Within r2SCAN+rVV10, copper monoselenide (CuSe) in No. 129 (-0.8% uniaxial strain along [110]) is found to have a density of states N(E) averaged over approximately EF ± 0.2 eV of 0.680 states/eV per atom, an average Fermi velocity of 4.632 10⁵ m/s, an elastic strain energy of 0.299 meV/atom and a tension-positive uniaxial stress of -0.470 GPa.